DFT results

LiV2O4 [P21]; r2SCAN+U; E_form -2.44 eV atom⁻¹
Bi2Sn2Se2S3 [Pnma, No. 62]; r2SCAN+rVV10; E_form -0.45 eV atom⁻¹